Q: What does PET-MAD give for LiN (Pnma) (temperature: 800)?
A: The difference between the largest and the smallest expansion along the cell's axes, from 300 K to 800 K, in dynamics under a universal potential is 13.7 10⁻⁶/K.